{"compound": "a-InGaZnO (In:Ga:Zn = 4:1:1)", "system": "48 In atoms, pristine structure from quench run 6", "method": "r2SCAN with semicore states", "remark": "such values missed their lab check, which had only other elements; a learned potential made the glass", "site-averaged absolute value of C_Q for ¹¹⁵In (all In sites) [MHz]": 230, "mean absolute ¹¹⁵In C_Q of the 18 InO5 sites [MHz]": 275, "mean absolute ¹¹⁵In C_Q of the 27 InO6 sites [MHz]": 197}
{"compound": "a-InGaZnO (In:Ga:Zn = 5:1:6)", "system": "defectless", "method": "r2SCAN with semicore states", "remark": "such values missed their lab check, which had only other elements; a learned potential made the glass", "mean absolute ¹¹⁵In quadrupolar coupling constant C_Q averaged over 7 quenched samples [MHz]": 214, "minimum over 7 quenched structures of the average absolute quadrupolar coupling C_Q for ¹¹⁵In [MHz]": 199, "mean absolute ¹¹⁵In quadrupolar coupling constant C_Q (maximum of 7 quenched samples) [MHz]": 240, "1σ sample-to-sample spread in the mean absolute ¹¹⁵In quadrupolar coupling constant C_Q across 7 quenched samples [MHz]": 14}
{"compound": "a-InGaZnO (In:Ga:Zn = 2:1:2)", "system": "28 In atoms, pristine structure from quench run 5", "method": "r2SCAN with semicore states", "remark": "such values missed their lab check, which had only other elements; a learned potential made the glass", "site-averaged absolute value of C_Q for ¹¹⁵In (all In sites) [MHz]": 208, "mean absolute ¹¹⁵In C_Q of the 17 InO5 sites [MHz]": 233, "mean absolute ¹¹⁵In C_Q of the 9 InO6 sites [MHz]": 175}
{"compound": "a-InGaZnO (In:Ga:Zn = 1:3:6)", "system": "7 In atoms, pristine structure from quench run 6", "method": "LAK on r2SCAN geometries", "remark": "such values missed their lab check, which had only other elements; a learned potential made the glass", "site-averaged absolute value of C_Q for ¹¹⁵In (all In sites) [MHz]": 177, "mean absolute ¹¹⁵In C_Q of the 4 InO5 sites [MHz]": 192, "mean absolute ¹¹⁵In C_Q of the 3 InO6 sites [MHz]": 156}